AuPt3Y2Ge4 [P-4m2, #115]
functional: DFT-r2SCAN
Y 4d PDOS at EF (states/eV/Y atom): 0.63
Pt 5d PDOS at EF (states/eV/Pt atom): 0.29
Au 5d PDOS at EF (states/eV/Au atom): 0.13
Ge 4s PDOS at EF (states/eV/Ge atom): 0.10
Ge 4p PDOS at EF (states/eV/Ge atom): 0.31

Pt2PdTi3 [Cmmm, #65]
functional: DFT-r2SCAN
Ti 3d PDOS at EF (states/eV/Ti atom): 0.93
Pd 4d PDOS at EF (states/eV/Pd atom): 0.24
Pt 5d PDOS at EF (states/eV/Pt atom): 0.23

Cu3Mg2Si [P6_3/mmc, #194]
functional: DFT-r2SCAN
Cu 3d PDOS at EF (states/eV/Cu atom): 0.066
Si 3p PDOS at EF (states/eV/Si atom): 0.40

PtPd6Ba2Sb [C2/m, #12]
functional: DFT-r2SCAN
Ba 5d PDOS at EF (states/eV/Ba atom): 0.19
Pd 4d PDOS at EF (states/eV/Pd atom): 0.27
Pt 5d PDOS at EF (states/eV/Pt atom): 0.36
Sb 5s PDOS at EF (states/eV/Sb atom): 0.036
Sb 5p PDOS at EF (states/eV/Sb atom): 0.66

CuPt12Pd3 [P4/mmm, #123]
functional: DFT-r2SCAN
Pd 4d PDOS at EF (states/eV/Pd atom): 1.60
Pt 5d PDOS at EF (states/eV/Pt atom): 1.38
Cu 3d PDOS at EF (states/eV/Cu atom): 0.29

In4PdIrSc2 [Amm2, #38]
functional: DFT-r2SCAN
Sc 3d PDOS at EF (states/eV/Sc atom): 0.84
Ir 5d PDOS at EF (states/eV/Ir atom): 0.36
Pd 4d PDOS at EF (states/eV/Pd atom): 0.15
In 5s PDOS at EF (states/eV/In atom): 0.034
In 5p PDOS at EF (states/eV/In atom): 0.36

Ag3Au2Ge [Imma]
functional: DFT-r2SCAN
Ag 4d PDOS at EF (states/eV/Ag atom): 0.043
Au 5d PDOS at EF (states/eV/Au atom): 0.10
Ge 4s PDOS at EF (states/eV/Ge atom): 0.10
Ge 4p PDOS at EF (states/eV/Ge atom): 0.49

Co2Hf5 [C2/c, #15]
functional: DFT-r2SCAN
Hf 5d PDOS at EF (states/eV/Hf atom): 0.67
Co 3d PDOS at EF (states/eV/Co atom): 0.48

La3HfN4 [Pmn21]
functional: DFT-r2SCAN
La 5d PDOS at EF (states/eV/La atom): 0.31
La 4f PDOS at EF (states/eV/La atom): 0.063
Hf 5d PDOS at EF (states/eV/Hf atom): 0.11
N 2p PDOS at EF (states/eV/N atom): 0.037

Ba2SiAs3 [Cmce, #64]
functional: r²SCAN+rVV10
Ba 5d PDOS at EF (states/eV/Ba atom): 0.11
Si 3p PDOS at EF (states/eV/Si atom): 0.025
As 4s PDOS at EF (states/eV/As atom): 0.008
As 4p PDOS at EF (states/eV/As atom): 0.56

Ce5SrP6 [C2/m, #12]
functional: r²SCAN+rVV10
Sr 4d PDOS at EF (states/eV/Sr atom): 0.10
Ce 5d PDOS at EF (states/eV/Ce atom): 0.12
Ce 4f PDOS at EF (states/eV/Ce atom): 3.38
P 3p PDOS at EF (states/eV/P atom): 0.030

In3Rh2NiSc3 [P-62m, #189]
functional: DFT-r2SCAN
Sc 3d PDOS at EF (states/eV/Sc atom): 0.71
Ni 3d PDOS at EF (states/eV/Ni atom): 0.56
Rh 4d PDOS at EF (states/eV/Rh atom): 0.37
In 5s PDOS at EF (states/eV/In atom): 0.035
In 5p PDOS at EF (states/eV/In atom): 0.60

Pd3Au2Zn2 [C2/m]
functional: DFT-r2SCAN
Pd 4d PDOS at EF (states/eV/Pd atom): 0.33
Au 5d PDOS at EF (states/eV/Au atom): 0.086
Zn 3d PDOS at EF (states/eV/Zn atom): 0.007

Mg4Ca3 [I4/mmm, #139]
functional: DFT-r2SCAN
Ca 3d PDOS at EF (states/eV/Ca atom): 0.61

Al2NbTi5 [I4/mmm, #139]
functional: DFT-r2SCAN
Ti 3d PDOS at EF (states/eV/Ti atom): 0.78
Nb 4d PDOS at EF (states/eV/Nb atom): 0.61
Al 3p PDOS at EF (states/eV/Al atom): 0.26

NiDyGe2 [Immm, #71]
functional: DFT-r2SCAN
Dy 5d PDOS at EF (states/eV/Dy atom): 0.47
Ni 3d PDOS at EF (states/eV/Ni atom): 0.37
Ge 4s PDOS at EF (states/eV/Ge atom): 0.034
Ge 4p PDOS at EF (states/eV/Ge atom): 0.22

SnGaAu [F-43m, #216]
functional: DFT-r2SCAN
Au 5d PDOS at EF (states/eV/Au atom): 0.093
Ga 4s PDOS at EF (states/eV/Ga atom): 0.12
Ga 4p PDOS at EF (states/eV/Ga atom): 0.24
Sn 5s PDOS at EF (states/eV/Sn atom): 0.080
Sn 5p PDOS at EF (states/eV/Sn atom): 0.31

In3ZnLa8 [Cmc2_1, #36]
functional: DFT-r2SCAN
La 5d PDOS at EF (states/eV/La atom): 1.24
La 4f PDOS at EF (states/eV/La atom): 0.14
Zn 3d PDOS at EF (states/eV/Zn atom): 0.029
In 5s PDOS at EF (states/eV/In atom): 0.037
In 5p PDOS at EF (states/eV/In atom): 0.40

PbTlCs2Br6 [P2_1/c, #14]
functional: r²SCAN+rVV10
Tl 6s PDOS at EF (states/eV/Tl atom): 0.91
Tl 6p PDOS at EF (states/eV/Tl atom): 0.026
Pb 6s PDOS at EF (states/eV/Pb atom): 0.097
Pb 6p PDOS at EF (states/eV/Pb atom): 0.17
Br 4p PDOS at EF (states/eV/Br atom): 0.26

AlGaNbTi [Pmmm, #47]
functional: DFT-r2SCAN
Ti 3d PDOS at EF (states/eV/Ti atom): 0.96
Nb 4d PDOS at EF (states/eV/Nb atom): 0.70
Ga 4s PDOS at EF (states/eV/Ga atom): 0.011
Ga 4p PDOS at EF (states/eV/Ga atom): 0.15
Al 3p PDOS at EF (states/eV/Al atom): 0.15

Sn3SeS2 [Immm]
functional: r²SCAN+rVV10
Sn 5s PDOS at EF (states/eV/Sn atom): 0.004
Sn 5p PDOS at EF (states/eV/Sn atom): 0.016
Se 4p PDOS at EF (states/eV/Se atom): 0.007
S 3p PDOS at EF (states/eV/S atom): 0.005

Hf2Pt3Cu [P4mm]
functional: DFT-r2SCAN
Hf 5d PDOS at EF (states/eV/Hf atom): 0.37
Pt 5d PDOS at EF (states/eV/Pt atom): 0.12
Cu 3d PDOS at EF (states/eV/Cu atom): 0.022

TaTiMg [P4/nmm, #129]
functional: DFT-r2SCAN
Ti 3d PDOS at EF (states/eV/Ti atom): 1.06
Ta 5d PDOS at EF (states/eV/Ta atom): 0.73

NdTe2 (neodymium ditelluride) [P4/nmm, #129]
functional: r²SCAN+rVV10
Nd 5d PDOS at EF (states/eV/Nd atom): 0.13
Te 5s PDOS at EF (states/eV/Te atom): 0.011
Te 5p PDOS at EF (states/eV/Te atom): 0.19